DFT results

strontium scandium carbide (Sr₄Sc₂C) in I4₁/amd, at 1.5 GPa by r2SCAN meta-GGA -> density of states within about 0.4 eV of the Fermi level 1.843 states/eV per atom
ordered Hf₀.₂₅Ti₀.₇₅Se₂ in C2/m, -0.75% biaxial strain in the (001) plane by DFT (PBEsol) (remark: doubtful: the average over energy may be far from the value at the Fermi level itself, and can even change the other way) -> density of states within about 0.4 eV of the Fermi level 0.301 states/eV per atom